| Compound | Symmetry | Case | experimental value | Functional | Remark | Result |
|---|---|---|---|---|---|---|
| ordered Si0.125Ge0.875 | No. 146 | - | - | MACE-MPA-0 (machine-learned potential) | - | volume 21.2 Å^3/atom |
| WGeSi | No. 107 | - | - | rev-vdW-DF2 | doubtful: it includes the strain energy of another functional's geometry | formation energy 0.00 eV per atom |
| β-MoB2 | - | neutral B-site vacancy (site 2 of 2), 24-atom cell | - | PBEsol | - | DOS near E_F (about ±0.4 eV) 0.303 states/eV per atom |
| ReRuB4 | No. 187 | neutral B-site vacancy (site 2 of 2), 24-atom cell | - | PBEsol | - | DOS near E_F (about ±0.4 eV) 0.268 states/eV per atom |
| Cd4HgTeSe4 | No. 8 | - | - | r²SCAN | - | theoretical density 6.006 g cm⁻³; mean NN distance 2.674 Å; a 22.90 Å; lattice constant b 4.415 Å; lattice parameter c 6.216 Å; β (conventional cell) 105.7 deg |
| RbGdSe2 | No. 166 | (11-20) slab, 6.3 Å film | - | PBEsol | - | net spin moment 1.75 Bohr magnetons per atom |
| AgAlO2 | No. 194 | Cd substituting for Al, 1 in 8 | - | LDA | doubtful: it includes the strain energy of another functional's geometry | substitution energy 8.10 eV |
| AgCu7O4 | P2/m | Cl substituting for O (4-fold site), 1 in 8 | - | PBEsol | - | average nearest-neighbor distance at the 4-coordinate dopant site 2.403 Å; atomic volume change ΔΩ/Ω_0 2.469 % |
| Ga2SeS | - | sheet | - | HSE03 | - | CBM depth below vacuum 3.70 eV |
| Ta2V3Mn | No. 166 | Fe substituting for vanadium, 1 in 12 | - | PBEsol | - | substitution energy -0.06 eV |
| ordered Sc0.5In0.5N | No. 12 | (010) slab, 8.2 Å film | - | PET-MAD-S 1.6 (machine-learned potential) | - | surface energy σ 2.43 J/m^2 |
| SiO2 | Pna21 | (010) surface, 7.0 Å film | SiO2 (amorphous): electron affinity = 0.9 eV (300 K, approximate) | r²SCAN | - | CBM depth below vacuum 4.07 eV |
| AgAl | No. 166 | (11-20) slab, 7.3 Å film | - | PBEsol | - | DOS near E_F (about ±0.2 eV) 0.341 states/eV per atom |
| SrHBr | P4/nmm | Te substituting for Br, 1 in 16 | - | r²SCAN | - | substitution energy 3.15 eV |
| rock-salt CdTe | - | (110) slab, 8.6 Å film | - | MACE-MPA-0 (machine-learned potential) | - | surface energy σ 0.21 J/m^2 |
| Hf5C3N2 | R-3m | neutral C vacancy (site 2 of 2), 30-atom cell, from the pure elements | - | PET-OMAD-S (machine-learned potential) | - | E_form 1.53 eV |
| FeB | No. 62 | (001) slab, 4.0 Å film | - | PBEsol | - | DOS near E_F (about ±0.2 eV) 0.411 states/eV per atom; spin polarization P close to the Fermi level -34.14 %; highest spin magnetic moment among all atomic sites 2.314 Bohr magnetons |
| hexagonal Rb3Sb | P63/mmc | Sn substituting for Sb, 1 in 6 | - | PBEsol | doubtful: the moment doesn't fit the electron count, so bands are partly filled on this k-mesh | total magnetic moment per cell 1.249 Bohr magnetons; highest spin magnetic moment among all atomic sites 0.302 Bohr magnetons |
| KLaRu2O6 | No. 38 | Sb substituting for Ru, 1 in 6 | - | PBE | doubtful | total magnetic moment per cell 0.008 Bohr magnetons; highest spin magnetic moment among all atomic sites 0.010 Bohr magnetons |
| Cu3Ga | No. 194 | neutral Ga-site vacancy, 24-atom cell | - | r²SCAN | doubtful | DOS near E_F (about ±0.4 eV) 0.315 states/eV per atom |
| zinc-blende InAs | F-43m | neutral In-on-As antisite, 32-atom cell | - | PBE | doubtful: the moment doesn't fit the electron count, so bands are partly filled on this k-mesh | total magnetic moment per cell 0.960 Bohr magnetons; highest spin magnetic moment among all atomic sites 0.122 Bohr magnetons |
| wurtzite InSb | - | (11-20) slab, 7.0 Å film | - | LDA | doubtful: it includes the strain energy of another functional's geometry | surface energy σ 0.48 J/m^2 |
| scheelite-type AgReO4 | - | (001) slab, 5.7 Å film | - | HSE06@PBE | - | calculated band gap 3.73 eV |
| Cu2As | No. 129 | (001) slab, 11.9 Å film | - | LDA (VWN) | doubtful: it includes the strain energy of another functional's geometry | surface energy σ 1.00 J/m^2 |